Simulation summary

trigonal In₃GaTe₂Se₂ (P3m1, no. 156) by LDA (remark: doubtful: the gap is so narrow that the bands may be crossed or inverted) => computed band gap 0.04 eV
tetragonal CaCdCoAs₂ (I4̄m2, no. 119) by PBE => volume 20.4 Å³ per atom